## a-InGaZnO₄ (cooling rate 270 K/ps), O atom (bonded to 2 In and 1 Zn; 3.16 Å from the defect) at interstitial H (charge -1; as H on metal; nearest metals Zn at 1.7 Å, In at 1.8 Å, Ga at 3.0 Å, Zn at 3.0 Å and Ga at 3.5 Å)
HSE06 on r2SCAN geometries results
remark: such values missed their lab check; a learned potential made the glass; usually not the lowest form at this charge
C_Q (e²qQ/h) of ¹⁷O: 5.85 MHz